formula; system; theory; remark; base-10 logarithm of the limiting high-pressure rate constant k∞ in cm³ molecule⁻¹ s⁻¹ at 100 °C; base-10 logarithm of the limiting high-pressure rate constant k∞ in cm³ molecule⁻¹ s⁻¹ at 200 °C; base-10 logarithm of the limiting high-pressure rate constant k∞ in cm³ molecule⁻¹ s⁻¹ at 300 °C; base-10 logarithm of the limiting high-pressure rate constant k∞ in cm³ molecule⁻¹ s⁻¹ at 400 °C
gas-phase abstraction Ni(tmeda)Cl2 + H → Ni(tmeda)Cl + HCl; tmeda: tetramethylethylenediamine; transition-state theory with Eckart tunneling on PBE0-D3(BJ)//ωB97X-D3(BJ); "not checked against measurements; in ωB97M-V at 300 °C it's limited by collisions, so only an upper bound; overstated, as the saddle lies below the reactants"; -8.7; -8.6; -8.6; -8.5
gas-phase silylation reaction TaF₅ + Si₂H₆ → Ta(SiH₃)F₄ + SiH₃F; -; transition-state theory with Eckart tunneling on r²SCAN-D4//ωB97X-D3(BJ); not checked against measurements; -28.8; -25.8; -23.8; -22.3
gas-phase reaction MoO2Br2 + SiH(NH2)3 → MoH(O)2Br + SiBr(NH2)3; "second reactant: a molecular model of a hydride on nitride; surface modeled: silicon nitride"; transition-state theory with Eckart tunneling on PW6B95-D3(BJ)//ωB97X-D3(BJ) (ωB97X-V for some structures); "not checked against measurements; another of the model's groups binds in the highest saddle, which may lie too low"; -18.8; -18.3; -17.9; -17.7
gas-phase oxidative addition Pt(CH3)2(cod) + NH3 → PtH(CH3)2(NH2)(cod); cod: 1,5-cyclooctadiene; transition-state theory with Eckart tunneling on PW6B95-D3(BJ)//ωB97X-D3(BJ); "the same calculation in ωB97M-V missed its lab check on rates; may be far slower at low pressure"; -42.0; -36.0; -32.0; -29.2
the gas-phase oxidative addition Ru(cod)(CO)2 + NH3 → RuH(NH2)(cod)(CO)2; cod: 1,5-cyclooctadiene; transition-state theory with Eckart tunneling on ωB97M-V//ωB97X-D3(BJ); "this method missed its lab check on rates; may be far slower at low pressure"; -24.3; -22.2; -20.8; -19.7
gas-phase ligand exchange IrCp(CO)2 + AlH3 → IrH(CO)2 + AlH2Cp; -; transition-state theory with Eckart tunneling on r²SCAN-D4//ωB97X-D3(BJ); "not checked against measurements; in ωB97M-V at 300 °C it's limited by the products' separation, so only an upper bound; one step's saddle wasn't found in DFT"; -21.5; -18.4; -16.8; -16.1
gas-phase silylation InCp + SiH4 → In(SiH3) + CpH; -; transition-state theory with Eckart tunneling on ωB97M-V//ωB97X-D3(BJ); not checked against measurements; -41.2; -35.1; -31.0; -28.1
gas-phase silylation reaction SiF₄ + SiH₄ → SiH₃SiF₃ + HF; -; transition-state theory with Eckart tunneling on CCSD(T)//ωB97X-D3(BJ); not checked against measurements; -55.8; -46.6; -40.6; -36.3